{"formula": "clean Si(100)-p(2×2) buckled-dimer surface after addition of 1.7 Cl atoms per nm²", "case": "recoil ejection of SiCl from the surface, SiCl with 3 Si-Si bonds to the surface given 9.227 eV of translational energy straight out along the normal, its Si starting 1.93 Å under the highest atom, single run in a 1.18 nm² cell at 0 K", "xc": "r2SCAN molecular dynamics", "force pulling the SiCl fragment back toward the surface at 122.9 fs [eV/Å]": 0.54, "force pulling the SiCl fragment back toward the surface at 157.04 fs [eV/Å]": 0.22}